Calculated properties

At the r²SCAN+rVV10 level, RuO4 adsorbed on a full inhibitor layer of 1,3-dimethylimidazol-2-ylidene (bound by IMe + H* → C5H9N2*; 0.7 per nm²) on amorphous SiO2 with 4.1×10¹⁴ OH/cm² (1.45 nm² cell) (remark: not checked against measurements; one patch of a glass that a learned potential made; the slab has a lower form) shows an adsorption energy for molecular (undissociated) adsorption, negative if favourable of -0.69 eV.